Computed values

Compound & Symmetry & Case & Theory & Result \\
\hline
hexagonal SnY₄N₂S & #187 & neutral yttrium monovacancy (VY) (site 1 of 2), supercell of 32 atoms & r2SCAN & DOS near E_F (about ±0.4 eV) 0.311 states/eV per atom \\
Ca6Ag5PdAl9 & P1 & far pair & PBEsol & DOS near E_F (about ±0.4 eV) 0.475 states/eV per atom; pair interaction energy E_int (negative values indicate attraction) -0.029 eV \\
tetragonal Au₃Pd₄Ti & #139 & neutral hydrogen interstitial (Hᵢ), supercell of 32 atoms & r2SCAN+SOC & DOS near E_F (about ±0.4 eV) 0.475 states/eV per atom \\
Sc4Ir2Zn & C2/m & - & r2SCAN & DOS near E_F (about ±0.4 eV) 0.640 states/eV per atom \\
rhombohedral ordered ScP₀.₅As₀.₅ & #166 & neutral lithium interstitial (Liᵢ), supercell of 28 atoms & AM05 & DOS near E_F (about ±0.4 eV) 0.165 states/eV per atom \\
tetragonal Al₃Rh₄Mg & #123 & - & r2SCAN & DOS near E_F (about ±0.4 eV) 0.172 states/eV per atom \\
In2AlSb3 & P1 & Mg substituting for Al, 1 in 6 & HSE06 & DOS near E_F (about ±0.4 eV) 0.342 states/eV per atom \\
Sn2Ge3 & C2/m & - & SG4 & DOS near E_F (about ±0.4 eV) 0.130 states/eV per atom \\